Computed values

- isolated slab with 8 metal-atom layers built from bulk ferroelectric Pca21 Hf0.5Zr0.5O2 in the (101) orientation, polar axis c, Hf and Zr in alternate planes, with 1 × (3 O replaced by 2 N) on each face per 37 Å² cell, faces named by its polarization as cut: one-shot HSE06 on r²SCAN+rVV10 orbitals and geometries (remark: not checked against measurements; the film left that phase as it relaxed, and what it became depends on the search; the bare film is only metastable) formation energy from the clean slab per 2 N substituted for 3 O (NH3 consumed, H2O released, negative if exothermic) 3.542 eV